| compound | symmetry | method | formation energy [eV/atom] |
|---|---|---|---|
| TaRu2 | P6422 | LAK | -0.09 |
| Ti7InN2 | Fm-3m | MACE-MPA-0 (machine-learned potential) | -0.83 |